Calculations on an ordered monolayer of the amine C4H11N (R-NH2 → RNH2*, R = butyl) on adsorbate-free Ta(110) surface (4.35 molecules per nm², 1 per cell) with BEEF-vdW on rev-vdW-DF2 geometries (remark: not checked against measurements) yield a SAM formation energy per molecule vs the unfunctionalized surface and gas-phase precursor (negative if exothermic) of -0.98 eV and a surface work function prior to functionalisation of 5.01 eV.

Calculations on an ordered monolayer of the carboxylic acid C5H10O2 (R-COOH → RCOO* + H*, R = butyl, H* on a surface anion) on bare monoclinic ZrO2(001) (2.48 molecules per nm², 2 per cell) with r2SCAN+rVV10 on rev-vdW-DF2 geometries (remark: not checked against measurements; the surface may rebuild to a lower form; includes a rearrangement of the surface) yield a SAM formation energy per molecule vs the unfunctionalized surface and gas-phase precursor (negative if exothermic) of -3.01 eV.

Calculations on an ordered monolayer of the carboxylic acid C7H5F9O2 (R-COOH → RCOO* + ½ H2, R = 1H,1H,2H,2H-perfluorohexyl) on adsorbate-free Ag(111) surface (3.47 molecules per nm², 1 per cell) with BEEF-vdW on rev-vdW-DF2 geometries (remark: not checked against measurements) yield a SAM formation energy per molecule vs the unfunctionalized surface and gas-phase precursor (negative if exothermic) of -0.59 eV and a surface work function prior to functionalisation of 4.63 eV.

With optB88-vdW on rev-vdW-DF2 geometries, we obtain for an ordered monolayer of the phosphonic acid C4H11O3P (R-PO(OH)2 → RPO3H* + ½ H2, R = butyl) on adsorbate-free Ru(10-10) surface (3.49 molecules per nm², 2 per cell) (remark: not checked against measurements) a SAM formation energy per molecule vs the unfunctionalized surface and gas-phase precursor (negative if exothermic) of -2.81 eV.

With r2SCAN+rVV10 on rev-vdW-DF2 geometries, we obtain for an ordered monolayer of the aminosilane C8H21NSi (O-H* + R-SiMe2(NMe2) → O-SiMe2R* + HNMe2, R = butyl) on Si(111), with one OH on each top Si atom (3.13 molecules per nm², 2 per cell) (remark: not checked against measurements) a SAM formation energy per molecule vs the unfunctionalized surface and gas-phase precursor (negative if exothermic) of -0.75 eV.

With r2SCAN+rVV10 on rev-vdW-DF2 geometries, we obtain for an ordered monolayer of C6H6O (R-OH → RO* + H*, R = phenyl, H* on a surface anion) on pristine (110) surface of rutile TiO2 (3.49 molecules per nm², 2 per cell) (remark: not checked against measurements; sensitive to the slab's thickness) a SAM formation energy per molecule vs the unfunctionalized surface and gas-phase precursor (negative if exothermic) of -1.57 eV.

With optB88-vdW on rev-vdW-DF2 geometries, we obtain for an ordered monolayer of the carboxylic acid C7HF5O2 (R-COOH → RCOO* + ½ H2, R = pentafluorophenyl) on clean RuAl(110) surface (3.99 molecules per nm², 2 per cell) (remark: not checked against measurements; r2SCAN+rVV10's magnetism here may be an artefact) a SAM formation energy per molecule vs the unfunctionalized surface and gas-phase precursor (negative if exothermic) of -2.12 eV.

Calculations on an ordered monolayer of the carboxylic acid C5H10O2 (R-COOH → RCOO* + H*, R = butyl, H* on a surface anion) on pristine (110) surface of rutile GeO2 (4.2 molecules per nm², 3 per cell) with r2SCAN+rVV10 on rev-vdW-DF2 geometries (remark: not checked against measurements; sensitive to the slab's thickness; protons moved, so the layer isn't quite the equation's product) yield a SAM formation energy per molecule vs the unfunctionalized surface and gas-phase precursor (negative if exothermic) of -2.31 eV.

Calculations on an ordered monolayer of the alcohol C12H26O (R-OH → RO* + ½ H2, R = dodecyl) on bare Rh(111) (4.6 molecules per nm², 2 per cell) with BEEF-vdW on rev-vdW-DF2 geometries (remark: not checked against measurements) yield a SAM formation energy per molecule vs the unfunctionalized surface and gas-phase precursor (negative if exothermic) of -0.64 eV and a surface work function prior to functionalisation of 5.36 eV.

With rev-vdW-DF2, we obtain for an ordered monolayer of the aminosilane C8H21NSi (O-H* + R-SiMe2(NMe2) → O-SiMe2R* + HNMe2, R = butyl) on hydroxylated rutile SnO2(110), with 4.7 terminal OH and 4.7 bridging OH per nm² (2.33 molecules per nm², 1 per cell) (remark: not checked against measurements; sensitive to the slab's thickness) a SAM formation energy per molecule vs the unfunctionalized surface and gas-phase precursor (negative if exothermic) of -0.91 eV and a monolayer formation energy per unit area from the uncoated surface and the gas (negative if favourable) of -2.1 eV/nm².

Calculations on an ordered monolayer of the aminosilane C10H12F5NSi (O-H* + R-SiMe2(NMe2) → O-SiMe2R* + HNMe2, R = pentafluorophenyl) on 4H-polytype SiC(0001) with every topmost Si atom bearing one OH (2.44 molecules per nm², 1 per cell) with BEEF-vdW on rev-vdW-DF2 geometries (remark: not checked against measurements; on the hexagonally stacked one of this polytype's two terraces) yield a SAM formation energy per molecule vs the unfunctionalized surface and gas-phase precursor (negative if exothermic) of 0.64 eV.

Calculations on an ordered monolayer of the amine C12H27N (R-NH2 → RNH2*, R = dodecyl) on bare (1-102) surface of α-Al2O3 (2.74 molecules per nm², 2 per cell) with BEEF-vdW on rev-vdW-DF2 geometries (remark: not checked against measurements) yield a SAM formation energy per molecule vs the unfunctionalized surface and gas-phase precursor (negative if exothermic) of -2.12 eV.